DFT results

AlNiF5 (Immm, no. 71) by DFT (PBEsol) -> total magnetic moment per atom 0.29 μB per atom
manganese telluride (Cmcm, no. 63), uniaxial strain ε = -3% along [010] by DFT-LDA -> total magnetic moment per atom 0.00 μB per atom
Ti2MnCdO6 (R3, no. 146) by LDA+U -> total magnetic moment per atom 0.50 μB per atom
FeLi2O3 (Cmc21, no. 36), (100) plane strained biaxially by -1% by PBEsol0 -> total magnetic moment per atom 0.00 μB per atom